baddeleyite-type HfO₂, interstitial molybdenum, net spin moment: 2 μB for charge +2, 1 μB for charge +1, metastable defect configuration for charge +1
functional: HSE06
remark: the host also self-traps holes; such energies were too low in their lab check
vertical emission energy if radiative (hole capture at charge +1): 2.66 eV
vertical photoionization energy (hole release from charge +2): 4.44 eV